We ran RPBE on r2SCAN geometries on the recoil ejection of F from the surface of initially bare cubic TaN(100), then modified (N replaced by 3 F: 2.6 per nm²) (momentum imparted along the outward normal to the topmost atom, F, held to the surface by 1 F-Ta bond, 0.77 nm² surface cell at 0 K) (remark: not checked against measurements) and found that its energy to remove a neutral F atom to infinity without relaxation is 5.76 eV.
We ran HSE06 on r2SCAN geometries on the recoil ejection of GeH from the surface of Si0.5Ge0.5(100)-(2×1):H surface with one H bonded to each dimer atom (whole GeH group kicked along the outward surface normal, 3 Ge–Si bonds to the surface, group's Ge atom 1.49 Å below the topmost atom, 1.22 nm² cell, 0 K) (remark: not checked against measurements) and found that its energy to remove a neutral GeH fragment to infinity without any relaxation is 6.52 eV.
When the recoil ejection of Ga from the surface of clean GaN(10-10) surface (Ga recoil at polar 25° from the outward normal, random open azimuth, Ga 0.26 Å below the topmost atom with 3 bonds to surface N atoms, 0.99 nm² slab cell, 0 K) is calculated with RPBE on r2SCAN geometries (remark: not checked against measurements), the energy to remove a neutral Ga atom to infinity without relaxation is 7.70 eV.
When the recoil ejection of AlF from the surface of clean Al(110) + 1.1 F/nm² (0.90 nm² cell, 0 K, initial velocity along the outward normal given to the whole AlF unit, which is anchored by 7 Al-Al bonds and whose Al sits 1.68 Å below the top atom) is calculated with PBEsol on r2SCAN geometries (remark: the same calculation in r2SCAN missed its lab check on differences between elements' cohesive energies), the energy to remove a neutral AlF fragment to infinity without any relaxation is 2.33 eV.
We ran r2SCAN on the recoil ejection of CuI from the surface of initially bare Cu(111), then modified (added I: 6.1 per nm²) (kick along the outward normal to the group CuI as a whole with ligands that it shared with its neighbours, which has 9 Cu-Cu and 2 I-Cu bonds to the surface and whose Cu lies 2.22 Å below the highest atom, 0.66 nm² cell at 0 K) (remark: this method missed its lab check on differences between elements' cohesive energies) and found that its energy to remove a neutral CuI fragment to infinity without any relaxation is 4.64 eV.
When the recoil ejection of H2O from the surface of (-111) surface of monoclinic HfO2, hydroxylated with 2.3 terminal and 2.3 bridging OH groups per nm², after addition of 6.1 HF per nm² (kick to the intact H2O along +normal (outward), no covalent anchoring, O topmost atom, cell area 1.31 nm², 0 K) is calculated with RPBE on r2SCAN geometries (remark: not checked against measurements), the energy to remove a neutral H2O fragment to infinity without any relaxation is 0.57 eV.